Simulation summary

Ir$_{5}$Ni (No. 123); vdW-DF2; near-Fermi-level density of states (DOS, window half-width ≈ 0.4 eV): 1.100 states/eV per atom
Ti$_{2}$C (No. 227); optB88-vdW; near-Fermi-level density of states (DOS, window half-width ≈ 0.4 eV): 0.550 states/eV per atom
Hf2Mo3Cr (R-3m); WC; near-Fermi-level density of states (DOS, window half-width ≈ 0.4 eV): 0.638 states/eV per atom
LaAgPt$_{2}$Tl$_{2}$ (No. 66); HSE06; near-Fermi-level density of states (DOS, window half-width ≈ 0.4 eV): 0.524 states/eV per atom; isotropic shear modulus μ (Hill approximation): 32.62 GPa; isotropic Young's modulus in the Voigt–Reuss–Hill (VRH) scheme: 88.33 GPa; ν (Hill average): 0.354; longitudinal wave speed c$_{L}$ in a polycrystal: 3.329 km s⁻¹; transverse elastic wave velocity in the polycrystal: 1.583 km s⁻¹
LaTaNbIr$_{2}$ (No. 22); HISS; near-Fermi-level density of states (DOS, window half-width ≈ 0.4 eV): 0.498 states/eV per atom; maximum zone-centre phonon frequency ω$_{max}$ of the modelled cell: 261.3 cm^-1
ZrNbMoN3 (P6322); HSE06; near-Fermi-level density of states (DOS, window half-width ≈ 0.4 eV): 0.223 states/eV per atom
CuCN2 (Cmcm); HSE06 (remark: doubtful: it relaxed to a cell whose proportions differ from the given one's by over 8%); near-Fermi-level density of states (DOS, window half-width ≈ 0.4 eV): 0.233 states/eV per atom; maximum zone-centre phonon frequency ω$_{max}$ of the modelled cell: 2030 cm^-1
Cu$_{4}$Ni$_{2}$Sn$_{3}$Sb$_{3}$ (No. 155), +2% (11-20) biaxial strain; MGGAC; near-Fermi-level density of states (DOS, window half-width ≈ 0.4 eV): 0.390 states/eV per atom